Calculated properties

[rev-vdW-DF2] Al/Ru-terminated RuAl(110) with an adlayer of Ru atoms, 1.01 nm² cell (remark: not checked against measurements): mean formation energy per adsorbate (1.0 per nm², against Ru(s)) = 1.53 eV, mean formation energy per adsorbate (15.8 per nm², against Ru(s)) = 0.47 eV, mean formation energy per adsorbate (16.8 per nm², against Ru(s)) = 0.49 eV
[HSE06] monoclinic HfO2 [P21/c], Y on Hf's site next to interstitial Cu, charge -1, spin 1/2, about C1 symmetry, nucleus: O with 1 Cu at 1.97 Å and 3 Hf at 2.12 to 2.16 Å, 1.97 Å from the atom with the most spin (remark: this charge is never the stable one): principal ¹⁷O hyperfine value (smallest in size) = -18.0 MHz, principal ¹⁷O hyperfine value (middle in size) = -18.4 MHz, principal ¹⁷O hyperfine value (largest in size) = -54.2 MHz, core-polarization part of the isotropic ¹⁷O hyperfine coupling = 9.64 MHz
[HISS] alpha-quartz SiO2 [P3221], Al on Si's site next to interstitial H, net spin 0 μB at charge 0 and 1 μB at charge -1 (remark: one charge is never the lowest (negative U); such values missed their lab check): vertical photoionization energy (electron release from charge -1) = 7.23 eV, vertical emission energy if radiative (hole capture at charge -1) = 1.75 eV
[r2SCAN with HSE06 band edges] AlInP2 [P-4m2], silicon at the indium position, with the pure elements as reservoirs (remark: not checked against measurements): formation energy with Fermi level in mid gap = 0.62 eV, most stable charge with Fermi level in mid gap = 1 e
[ωB97M-V/SMD//B3LYP-D4] the second transition state in the aqueous cleavage of the Ta-O bond of TaO(OH)2-OTaO(OH)2 (a cluster model of Ta2O5) by HF, 4 further explicit waters, etchant at 1 mol/L, a path on which the metal first binds the new group; at this point: 2 H transfers: Ta-O Wiberg bond order (bond to the leaving group) = 0.56, intrinsic atomic orbital charge on the central Ta = 1.96 e, intrinsic atomic orbital charge on the leaving O = -0.85 e
[r2SCAN ΔSCF] monoclinic HfO2(010) between Mo(110) electrodes with 5.6 more O per nm², O atom (bonded to 1 Hf at 1.97 Å and 2 Mo at 1.98 to 2.08 Å; 3.0 Å from the defect's centre; 1.3 Å outside the electrode's outer plane) at interstitial O (3.8 Å into the monoclinic HfO2(010) from the electrode's outer plane) in a stack (remark: atoms' shifts narrowly missed their lab check; one small model of the interface; includes a wider rearrangement of the stack; atoms move off their sites): core-level O 1s binding-energy shift (relative to the same atom without the defect) = -0.38 eV
[HSE06] hexagonal La2O3 [P-3m1], Hf on La's site next to a vacancy of La, charge -1, spin 1/2, about C1 symmetry, nucleus: La with 7 O at 2.36 to 2.86 Å, 2.86 Å from the atom with the most spin (remark: this charge is never the stable one; not fully relaxed; the isotropic part lacks core polarization): isotropic ¹³⁹La hyperfine coupling a = -23.0 MHz, axial ¹³⁹La hyperfine coupling b (A∥ = a + 2b) = -1.73 MHz
[RPBE on r2SCAN geometries] Nb on W's site in amorphous W39Si23N38, mean over sites (remark: not checked against measurements; a learned potential made the glass): substitution energy (against bulk Nb and bulk W) = -1.23 eV
[harmonic transition-state theory on r2SCAN+rVV10//rev-vdW-DF2] reaction Ru(acac)2(CO)2* + O* → Ru(CH3C(O)CHC(CH2)O)(acac)(CO)2* + OH* on Ru(10-15), acac: acetylacetonate (remark: the same calculation in rev-vdW-DF2 missed its lab check on barriers; a lower path, on which other bonds change too, may exist; the barrier may be far too high, as the path may not begin at the reactant's lowest pose): log10 of the forward rate constant in s⁻¹ (200 °C, per site at unit coverages) = -1.5, log10 of the forward rate constant in s⁻¹ (300 °C, per site at unit coverages) = 1.0
[LAK on r2SCAN geometries] In-Ga-Zn oxide (amorphous, 2:1:2 metal atomic ratio), O atom (bonded to 2 Ga and 1 Zn at 1.84 to 1.93 Å), defect-free, quenched sample 6 (remark: such values missed their lab check; a learned potential made the glass): quadrupole coupling C_Q of ¹⁷O = 4.39 MHz
[LC-ωPBE-D3(BJ)/SMD//B3LYP-D4] aqueous cleavage of the Si-N bond of Si(OSiH3)(NH2)2-NHSiH3 (a cluster model of silicon oxynitride) by HO2⁻ (keeping its O-O bond), 3 further explicit waters, etchant at 1 mol/L, associative path (remark: this method missed its lab check; the change with temperature is unreliable; ωB97M-V's Si-N barriers are far below those from measured etch rates): log10 of the Eyring rate per bond in s⁻¹ (80 °C, 1 mol/L of etchant) = 3.6
[r2SCAN+rVV10] Ga2O3 (amorphous), reaction Ga-O + HBr → Ga-Br + H-O of one molecule with one Ga-O bond, mean over 3 typical bonds (remark: this method missed its lab check on reaction energies; a learned potential made the glass; the search is unsure in glasses with a metal; many such bonds gave no path; at some sites the attacked bond doesn't fully break; at some sites it includes a lasting rearrangement of the glass): reaction energy (from the free gas and the empty glass, negative if favourable) = 1.40 eV
[PBEsol + non-self-consistent spin-orbit coupling on rescaled r2SCAN geometries] ZrSi2 [Cmcm], freestanding NW (wire axis ∥ [100], D = 0.83 nm), 12 atoms per repeat, as Zr4Si8, 300 K, current along the wire (remark: not checked against measurements; partly reconstructed from the ideal cut): ballistic conductance = 2.18 G₀, ballistic conductance per cross-sectional area = 0.315 ×10¹⁵ S/m², ratio to the bulk's ballistic conductance per area = 0.927, ratio to the bulk's conductivity (at the same constant relaxation time) = 0.489
[HISS] a W vacancy near the interface of amorphous HfO2 on monolayer WSe2, 3.2 Å into the monolayer WSe2 from interface 1, at a site bonded to 6 Se (remark: one site in one model; a metastable level in HSE06; the carrier is trapped on other atoms nearby; not converged with the cell's size; a broken-symmetry spin state; the same calculation in HSE06 missed its lab check): transition level above valence band of monolayer WSe2 (-3/-4) = 0.93 eV
[rev-vdW-DF2//r2SCAN+rVV10] β-ZrF4(-111) slab, reaction Zr(OCH3)3* + F* + CH3OH(g) → Zr(OCH3)4* + HF(g) at a top Zr atom (originally bonded to 6 F), 1.80 nm² cell (remark: not checked against measurements; a state may be metastable): reaction energy of the ligand's uptake = 0.44 eV
[HISS] Si dangling bond back-bonded to three C atoms near the interface of SiO2 on the polar faces of 4H-SiC (model 3), 0.6 Å into the 4H-SiC from interface 1, the Si face, (0001), of 4H-SiC against SiO2, total charge 0, reaction: Si• + H2 → Si-H + H (remark: one path at one site in one model; the same calculation in HSE06 missed its lab check): reaction energy from separated reactants to separated products = 0.59 eV
[r2SCAN ΔSCF on r2SCAN+rVV10 geometries] beta-Si3N4 (0001) (clean surface), Cl atom (bonded to Si; Cl-Si 2.20 Å) of intact adsorbed Si2Cl6, coverage 0.67 per nm² (remark: its lab check passed, but had no case like this; the surface is metastable, as it has a lower form; partly dissociated, with a bond stretched by over 18%; at best metastable, as a reacted form is lower): core-level Cl 2p3/2 binding energy (from the vacuum level of the adsorbate-free surface, calibrated to one measured line) = 203.65 eV
[HSE06] wurtzite GaN [P63mc], Cd on Ga's site next to Mn on Ga's site, charge -1, spin 2, about Cs symmetry, nucleus: Cd with 4 N at 2.17 to 2.22 Å, part of the defect, 3.1 Å from the atom with the most spin (remark: the isotropic part lacks core polarization): principal ¹¹¹Cd hyperfine value (smallest in size) = -13.6 MHz, principal ¹¹¹Cd hyperfine value (middle in size) = -14.3 MHz, principal ¹¹¹Cd hyperfine value (largest in size) = -15.0 MHz
[rev-vdW-DF2] CH3 adsorbed on Al-terminated Ni2Al3(10-11) (remark: this method missed its lab check): adsorption energy (negative if bound) = -2.63 eV, formation energy (against CH4(g) and H2(g)) = -0.17 eV
[r2SCAN] In-Ga-Zn oxide (amorphous, 2:3:1 metal atomic ratio), Ga atom (bonded to 4 O; 3.09 Å from the defect) at an O vacancy with one H 2.6 Å away (charge -1; as H on metal; the missing O was bonded to 3 In; the metals nearest to the vacant site are In at 1.5 Å, In at 2.0 Å, In at 2.3 Å, Ga at 3.1 Å and Zn at 3.2 Å) (remark: not checked against measurements; a learned potential made the glass; metals trap two of the electrons, and in HSE06 such forms are almost never as stable as charge +1; without the cell's charged background, about 0.2 eV higher per unit of positive charge; with the core hole its sign may differ): initial-state Ga 1s binding-energy shift (relative to its element's mean in the defect-free film) = -0.61 eV, initial-state Ga 1s binding-energy shift (relative to the same atom without the defect) = 0.05 eV
[ωB97X-D3(BJ)] gas-phase ligand-exchange reaction RuOF4 + AlI3 → RuOF3I + AlFI2: Ru-I distance (new bond in the first product) = 2.52 Å, Ru-I Mayer bond order (new bond in the first product) = 1.15, Hirshfeld charge on the Ru in the first product = 0.83 e, Al-F distance (new bond in the second product) = 1.64 Å, Al-F Mayer bond order (new bond in the second product) = 1.14, Hirshfeld charge on the Al in the second product = 0.50 e
[harmonic transition-state theory on r2SCAN+rVV10//rev-vdW-DF2] reaction Ni(iPr-amd)2* → Ni(CH3CH(CH3)NC(CH2)NCH(CH3)CH3)(iPr-amd)* + H* on Ni/Si-terminated NiSi(111) precovered with 3.9 Cl per nm², 1.54 nm² cell, iPr-amd: N,N'-diisopropylacetamidinate (remark: the same calculation in rev-vdW-DF2 missed its lab check on clean surfaces' barriers; the saddle has no imaginary mode on a rigid slab; the surface itself rearranges; the layer rearranges into a higher form than its reference, and a lower one may exist; the search may have missed a lower arrangement of the layer; may be too fast, as any rise to the separated fragments isn't counted): log10 of the reaction probability per collision from the gas (300 °C, if the layer doesn't block it) = -1.4
[HSE06-D3(BJ)//r2SCAN+rVV10 with a ωB97M-V cluster correction] Si(110), with one F on each top Si atom, etch step (*Si)SiF3 + H2O(g) → *SiH + SiF3(OH)(g) (H2O breaking the last Si-Si back bond; once the site has reacted with 2 F2), 1.25 nm² cell (remark: r2SCAN+rVV10 missed its lab check on barriers): activation barrier (from the adsorbed state) = 0.89 eV, transition-state energy (relative to the separated reactants) = 0.66 eV
[RPBE on rescaled r2SCAN geometries] TaN [Fm-3m], freestanding 1.76 nm (100) film, 8 atomic layers (remark: this method missed its lab check on elements' work functions): work function = 2.99 eV